- MnF4 → MnF3 + F (gas phase): B2GP-PLYP-D3(BJ)//ωB97X-D3(BJ) (remark: not checked against measurements) D_0 2.29 eV
- α-cristobalite SiO2(101) with 4.9 single silanols per nm², band of the symmetric C-H stretch of CH2 bonded to C and N (the higher in wavenumber of 2 such; one mode per cell) at the reacting site after the step O-H* + Hf(NEtMe)4 → O-Hf(NEtMe)3* + HNEtMe, 1.6 nm² cell: r²SCAN+rVV10 (remark: not checked against measurements; the product may have lower forms) per-cell infrared absorption intensity for light polarized normal to the surface 15 km/mol
- tetragonal barium titanate [P4mm], Cr atom occupying a Ba lattice site: HSE06 (remark: the perfect host is probably unstable at 0 K; a further charge may be stable; a charge may not be stable; this method missed its lab check) highest stable defect charge state 4 e
- dissociative ionization of gas-phase PtOCl by electron impact to give PtO⁺ + Cl + 2e⁻: B2GP-PLYP-D3(BJ)//ωB97X-D3(BJ) (remark: not checked against measurements; a ground state's spin is unsure) thermochemical reaction threshold ΔE(0 K) 13.17 eV
- fragmentation of gaseous PtOBr2⁺ to PtBr2⁺ and a neutral O atom: ωB97M-V//ωB97X-D3(BJ) (remark: not checked against measurements; a ground state's spin is unsure) dissociation energy D_0 2.87 eV
- hcp calcium [P6_3/mmc], r2SCAN-relaxed structure: HSE06 product of bulk resistivity and electron mean free path for current along a, with constant mean free path 15.1 ×10⁻¹⁶ Ω m², product of bulk resistivity and electron mean free path for current along c, with constant mean free path 13.1 ×10⁻¹⁶ Ω m², constant-mean-free-path ρλ (harmonic mean over the three principal axes) 14.4 ×10⁻¹⁶ Ω m²
- free-standing (110) film of 10 cation layers cut from zinc blende (F-43m) GaN, indices based on a 4.5 × 4.5 × 4.5 Å unit cell, bare surfaces: one-shot HSE06 on r²SCAN+rVV10 orbitals and geometries (remark: not checked against measurements) surface formation energy (mean of both faces) 1.9 J/m2, relative energy (bulk P63mc wurtzite taken as zero) 364.3 meV per cation, energy of the crystal that it was cut from relative to the bulk wurtzite (P63mc) phase 17.9 meV per cation
- P42/nmc tetragonal HfO2, Ba on 3.12% of cation sites, compensating O vacancies on 1.56% of O sites, polar-phase (001) in-plane lattice, ε∥ = -2%, this phase in its lowest-energy epitaxial orientation, single quasirandom Hf31BaO63 supercell: r2SCAN (remark: not checked against measurements; the tetragonal cell is distorted, and is tetragonal only on average) orientationally averaged ε∞ 4.72
- the gas-phase dissociation SiMe(vinyl)⁻ → SiMe + C2H3⁻: ωB97M-V//ωB97X-D3(BJ) (remark: not checked against measurements) dissociation energy D_0 3.63 eV
- diamond cubic Si [Fd-3m], interstitial Zn, in its lowest form at each charge: r2SCAN relaxation volume ΔV_rel of the 0 charge state 9.3 Å³, strain derivative of the formation energy in charge state 0 under tensile biaxial strain in the (001) plane -71 meV/%, formation energy change per unit tensile strain under [110] uniaxial stress, defect charge 0 -33 meV/%
- W(110) (clean surface), reaction [C5H7O2]* + HfI4 → I* + [C5H7O2]HfI3* at a full inhibitor layer of acetylacetone (enol) (bound by Hacac → C5H7O2* + ½ H2; 2.7 per nm²), A = 1.48 nm² per cell: optB88-vdW//r²SCAN+rVV10 (remark: not checked against measurements) transition-state energy relative to the separated reactants 0.87 eV, transition-state energy relative to the adsorbed state 1.55 eV, ΔEr for forming the adsorbed products from the non-interacting reactants -0.30 eV
- amorphous 2:2:1 indium-gallium-zinc oxide, Ga atom (bonded to 4 O; 2.91 Å from the defect) at interstitial H (charge -1; as a hydroxyl; nearest metals Ga at 2.4 Å, Zn at 2.6 Å, Zn at 2.6 Å, In at 2.8 Å and Ga at 2.9 Å): LAK on r²SCAN geometries (remark: such values missed their lab check; a learned potential made the glass; it may ionize in a larger cell; metals trap two of the electrons, and in HSE06 such forms are almost never as stable as charge +1) nuclear quadrupole coupling constant C_Q of ⁷¹Ga 3.4 MHz